DFT results

CoNiInSb (100) surface (P2_1), 19.4 Å thin film by r2SCAN-L -> computed band gap 0.00 eV